Simulation summary

Compound & Space group & Case & Functional & Remark & Result \\
\hline
amorphous 2:1:2 indium-gallium-zinc oxide & - & O atom (of those within 4 Å) whose 1s level changes most at an O vacancy (charge 0) & LAK with a full core hole on r²SCAN geometries & such values missed their lab check; a learned potential made the glass; some sites may ionize in a larger cell & mean shift of the O K-edge absorption onset relative to the same atom in the defect-free structure (16 sites) -0.28 eV; minimum signed shift among 16 sites of the O K-edge NEXAFS onset from that of the same atom in the defect-free cell -1.32 eV; change in onset energy of an atom's O K-edge absorption on introducing the defect, highest of 16 sites 0.36 eV; standard deviation (1σ) of the O K-edge absorption onset shift over 16 sites 0.36 eV; E$_{onset}$(defect) − E$_{onset}$(defect-free) for the O K edge of the same atom, averaged over the 4 sites bound to 2 Ga and 1 Zn -0.27 eV; E$_{onset}$(defect) − E$_{onset}$(defect-free) for the O K edge of the same atom, averaged over the 4 sites bound to 2 In and 2 Zn 0.01 eV \\
Ru(Me-amd)2(CO)2 adsorbed on Al-terminated RuAl(100) & - & Me-amd: N,N'-dimethylacetamidinate & rev-vdW-DF2 & - & nearest-neighbour Ru_ads–Al_surf distance 3.08 Å; nearest-neighbour N_ads–Al_surf distance 1.99 Å; nearest-neighbour O_ads–Al_surf distance 2.02 Å; nearest-neighbour C_ads–Al_surf distance 2.04 Å; r$_{max}$(Ru–N), adsorbate-internal bonds 2.13 Å; r$_{max}$(C–N), adsorbate-internal bonds 1.46 Å \\
amorphous ternary oxide containing indium and gallium in a mole ratio of 3 to 1 & - & O atom (bonded to 2 In and 1 Ga; to 3 In and 1 Ga without the defect; 2.74 Å from the defect) at interstitial H (charge -1; as a hydroxyl; nearest metals Ga at 2.4 Å, Ga at 2.5 Å, In at 2.7 Å, Ga at 2.8 Å and In at 3.0 Å) & r²SCAN & such values missed their lab check; a learned potential made the glass; it may ionize in a larger cell; metals trap two of the electrons, and in HSE06 such forms are almost never as stable as charge +1; includes a lasting rearrangement of the glass & C_Q(¹⁷O) -3.77 MHz; EFG tensor asymmetry 0.74 \\
a-SiO$_2$ (4.1 OH/nm²) & - & reaction O-H* + Ru(acac)3 → O-Ru(acac)2* + Hacac (Ru(acac)3 = tris(acetylacetonato)ruthenium) at a full inhibitor layer of acetic acid (bound by AcOH + OH* → C2H3O2* + H2O; 3.4 per nm²), 1.45 nm² cell, gas at 10 Pa & transition-state theory on rev-vdW-DF2//r²SCAN+rVV10 & not checked against measurements; an unconfirmed saddle; one patch of a glass that a learned potential made; the slab has a lower form; with estimated vibrations & log10 of the reverse rate constant in s⁻¹ at 250 °C 7.7; log10 of the reactive sticking coefficient at 250 °C -23.1 \\
gaseous NI2 & - & name: nitrogen diiodide & r²SCAN-D4//ωB97X-D3(BJ) & not checked against measurements & IE_v 8.80 eV; vertical electron affinity EA_v 1.88 eV; EA_ad (anion is a loosely bound fragment complex) 2.47 eV; VDE of the anionic complex of weakly interacting fragments 3.66 eV \\
GaN(0001), with OH on three in four of the top Ga atoms and H2O on the rest & - & etch step *Ga + *OH + HCl(g) → *Ga-Cl + H2O(g) (HCl turning OH into H2O), 1.05 nm² cell & r²SCAN+rVV10 & other bonds change too; the polar slab has an unscreened field; the saddle covers only a later part of the step; the saddle may be that of another motion; the surface is metastable, as it has a lower form & net Bader charge on the reacting O atom at the saddle point -1.28 e; net Bader charge on the reacting Cl atom at the saddle point -0.74 e; net Bader charge on the reacting H atom at the saddle point 0.63 e \\
a-Zn$_2$SiO$_4$ & - & reaction Si-O + H2O → Si-OH + H-O of one molecule with one Si-O bond, at one 1.6 Å bond picked for a low transition state, with the attacked Si bonded to 4 O, and the leaving O to 1 Si and 1 Zn at an angle of 109° to the bond & rev-vdW-DF2 on r²SCAN+rVV10 geometries & barely checked against measurements; a learned potential made the glass; other bonds change too; probably about 0.2 eV too low, to judge by coupled cluster on molecules; the search is unsure in glasses with a metal; the highest of 2 saddles & transition state energy E$_{TS}$ (referenced to the free gas and pristine glass) -0.02 eV \\
HfSiO4 & I41/amd & Al on Si's site, charge 0, spin 1/2, about Cs symmetry, nucleus: O with 1 Si at 1.63 Å and 2 Hf at 2.11 to 2.30 Å, 2.79 Å from the atom with the most spin, mean of 2 alike & HSE & a lower, rearranged state exists & smallest-magnitude principal value of the ¹⁷O hyperfine tensor 0.62 MHz; oxygen-17 hyperfine interaction tensor eigenvalue with the middle absolute value 0.74 MHz; largest-magnitude principal value of the ¹⁷O hyperfine tensor -15.2 MHz; core contribution to the ¹⁷O Fermi contact term 4.17 MHz \\
*CH$_3$C(CH$_2$)CH$_3$ → *CH$_3$C(CH)CH$_3$ + *H over Ru(0001) & - & - & rev-vdW-DF2 & - & length of the breaking C-H bond in the transition state 1.57 Å; transition-state imaginary-mode wavenumber with immobile slab atoms, sign dropped 819 cm-1; net Bader charge on the adsorbate in the activated complex -0.37 e; zero-point energy contribution to the forward activation barrier -0.13 eV \\
bcc W Σ9(114)[1$\bar{1}$0] symmetric tilt grain boundary containing interstitial P & - & one P atom per 0.21 nm² of boundary, pulled along its normal at 0 K with the lateral lattice held, 34-site bicrystal 4.5 Å across at its narrowest with boundaries 13 Å apart & r²SCAN & not checked against measurements; usually a few % past an instability & maximum normal stress in a first-principles tensile test 28.9 GPa \\
La replacing a host Hf atom at the head-to-tail 90° domain wall lying in the (011) plane of orthorhombic HfO$_2$ (Pca2_1, No. 29) & - & a twin that exchanges b and c, by the operation (a,c,b), charge -1, defect at (0, 0, 0) of the non-polar parent's cell, one defect per 74 Å² of wall & r²SCAN on r²SCAN+rVV10 geometries & not checked against measurements; the periodic cell distorts the wall's potential step; uncorrected for its images' field, which can attract the wall & absolute energy difference between the two domains 0.000 eV \\
tetragonal (P42/nmc) phase of ZrO$_2$ doped with Ga on 6.25% of cation sites, with 1.56% of the O sites vacant for charge compensation & - & clamped to the polar phase's (111) plane at +2% biaxial strain, in its own lowest orientation, one quasi-random Zr30Ga2O63 cell & DFT-LDA & not checked against measurements; the tetragonal cell is distorted, and is tetragonal only on average & smallest of the three pseudocubic lattice parameters 5.055 Å; intermediate pseudocubic lattice parameter 5.065 Å; max(a$_{pc}$, b$_{pc}$, c$_{pc}$) 5.163 Å \\
amorphous 4:1:1 indium-gallium-zinc oxide & - & Ga atom (neighbours O at 1.80, 1.86 and 1.87 Å; nearest metal Zn at 3.00 Å; 2.33 Å from the defect) with the most spin in its sphere at an O vacancy holding one H (charge 0; as H on metal; the missing O was bonded to 2 In, 1 Ga and 1 Zn; nearest metals Zn at 2.0 Å, In at 2.3 Å, In at 2.3 Å, Ga at 2.3 Å and Ga at 3.3 Å) & LAK on r²SCAN geometries & not checked against measurements; a learned potential made the glass; it may ionize in a larger cell; the isotropic part lacks core polarization; this form is never the stable one in HSE06 & ⁶⁹Ga Fermi-contact hyperfine constant 1034 MHz; smallest-magnitude principal value of the ⁶⁹Ga hyperfine tensor 982 MHz; intermediate-magnitude principal component of the gallium-69 hyperfine interaction 985 MHz; ⁶⁹Ga hyperfine principal value (largest in magnitude) 1135 MHz \\
Mo & Im-3m & Y on Mo's site & r²SCAN & the same calculation in PBEsol missed its lab check & one third of the trace of the isotropic elastic dipole tensor, Tr(P)/3 (positive if the defect expands the lattice) 13.0 eV \\
amorphous InGaZnO$_4$ & - & O atom (bonded to 2 In, 1 Ga and 1 Zn; 2.58 Å from the defect) at an O vacancy (charge +2; the missing O was bonded to 2 Ga and 1 Zn; nearest metals Ga at 2.1 Å, Zn at 2.2 Å, Ga at 2.6 Å, Zn at 3.0 Å and In at 3.2 Å) & r²SCAN & such values missed their lab check; a learned potential made the glass & C_Q(¹⁷O) -3.03 MHz; EFG tensor asymmetry 0.16 \\
reaction MoCl$_2$* + H* → MoCl* + HCl* on Si-terminated Mo$_5$Si$_3$(110) & - & - & rev-vdW-DF2 & this method puts whole depositions too far uphill & reaction energy for separately adsorbed reactants and products 2.17 eV \\
unsupported 6-cation-layer (100) slab cleaved from ferroelectric o-Hf$_{0.5}$Zr$_{0.5}$O$_2$ (Pca21) & - & polar axis c, Hf and Zr in alternate planes, 1×2 cell, bare & r²SCAN+rVV10 & not checked against measurements & mean cation q$_{Bader}$ (cation layer 1 from the +P face) 2.59 e; mean cation q$_{Bader}$ (cation layer 2 from the +P face) 2.66 e; mean cation q$_{Bader}$ (cation layer 3 from the +P face) 2.67 e; mean cation q$_{Bader}$ (cation layer 4 from the +P face) 2.67 e; mean cation q$_{Bader}$ (cation layer 5 from the +P face) 2.66 e; mean cation q$_{Bader}$ (cation layer 6 from the +P face) 2.59 e \\
gaseous Fe(CO)3(SMe2) & - & name: tricarbonyl(dimethyl sulfide)iron & ωB97M-V//ωB97X-D3(BJ) & a ground state's spin is unsure; spin-contaminated & change in anion energy upon geometry optimization from the neutral structure -0.47 eV \\
transition state of the gas-phase ligand exchange Si(CH3)3(N(CH3)2) + SiH3N(CH3)2 → Si(CH3)2(N(CH3)2)2 + SiH3CH3 & - & singlet path & ωB97X-D3(BJ) & - & unsigned imaginary frequency ν$_i$ 239 cm-1; net Hirshfeld charge on the first reactant moiety -0.18 e \\
AlCpCl2 adsorbed on Al-terminated θ-CuAl2(001) & - & - & RPBE//rev-vdW-DF2 & the same calculation in rev-vdW-DF2 missed its lab check & binding energy to the surface (negative if bound) -0.79 eV; E$_f$ (vs. Al(s), CH$_4$(g), HCl(g), H$_2$(g)) 3.64 eV \\
the gas-phase reaction ZrMe4 + H2S → ZrMe3(SH) + CH4 & - & - & PBE0-D3(BJ) & not checked against measurements & reaction enthalpy ΔH$_r$ at T = 298 K -144.0 kJ mol⁻¹; reaction entropy change at 298 K, 1 bar 10 J/(mol K) \\
OsAl & Pm-3m & C migration by the interstitial mechanism, at the highest saddle for diffusion in three dimensions, C next to 2 Os and 2 Al & r²SCAN & - & energy ħω of the lower of the two C modes transverse to the diffusion path (frozen lattice) 70 meV; higher C vibrational frequency ħω normal to the jump path in a rigid host lattice 120 meV \\
ZnO (space group P63mc) with 2.08% Ga occupancy of the Zn sites (8.8×10²⁰ Ga atoms per cm³) & - & periodic array of neutral dopants, at the undoped r2SCAN lattice, no spin-orbit coupling & r²SCAN & not checked against measurements & band velocity at E$_F$ normalised to the undoped value after correction for band folding by the dopant array 1; unfolded spectral weight at the Fermi level 99 %; relative Ga weight in the band's Fermi-surface states 1.5 %; projected weight of the undoped band on the atom to be replaced, at the Fermi surface 0.9 % \\
w-ZnO:Mg with Mg at 4.17% of cation sites & - & stress-free, one quasi-random Zn46Mg2O48 cell & HSE & the same calculation in r2SCAN+rVV10 missed its lab check & ε∞ (E ⊥ c) 3.67; ε$_∞$ parallel to c 3.73 \\